r2SCAN+rVV10 run on ordered Hg0.8Cd0.2Se (I-4m2) finished: shear modulus = 13 GPa, Young's modulus = 35 GPa
r2SCAN run on Ba3NiO4 (R-3c) finished: shear modulus = 36 GPa, Young's modulus = 94 GPa
r2SCAN+rVV10 run on MgPdIn (F-43m) finished: shear modulus = 19 GPa, Young's modulus = 52 GPa
r2SCAN run on (100)-oriented PrFe4B4 surface (P4_2/n) finished: work function = 2.84 eV
r2SCAN run on B3 MgO, no spin finished: energy of formation = -2.82 eV per atom [expt.: MgO (Fm-3m): formation enthalpy -601.6 kJ/mol]
r2SCAN run on ScHf2N3 (P-3m1) finished: bulk modulus = 256 GPa
RPBE run on (111)-oriented Mg4PdGa surface (F-43m) finished: adsorption energy of Cl by RPBE = -2.298 eV
r2SCAN run on Hf3Al3N (Fd-3m), point defect V_N^{0}, N-rich finished: defect formation energy = 3.70 eV
r2SCAN run on ZrPd3 (Pm-3m), (111) surface finished: work function = 4.71 eV
r2SCAN+U+rVV10 run on perovskite HoVO3 (remark: 4f moments left out) finished: net moment = 0.00 μB per atom
r2SCAN run on SrLaMnTaO6 (Pc) finished: volume = 13.2 Å³ per atom
r2SCAN run on Fe7Al (P4/mmm) finished: energy of formation = -0.10 eV per atom
r2SCAN run on Ca4PtGa3 (Pmm2) finished: density = 4.62 g/cm³, energy above competing phases = 27 meV/atom, cohesive energy = 3.48 eV/atom, states at Fermi level = 0.56 per eV per atom
r2SCAN run on CsGeVS5 (P-1) finished: calculated least direct gap = 1.00 eV
r2SCAN (on a learned potential's structures, which DFT didn't relax again where its forces were small, with any size correction from that potential's own relaxations) run on YVO4 (I4_1/amd), ion: H, by: interstitial, directions: 1 finished: migration barrier for interstitial H along the easiest path = 0.425 eV
r2SCAN run on (10-1)-oriented Sr3Ni2Ga3 surface (C2/m), no spin finished: surface energy = 0.79 J/m²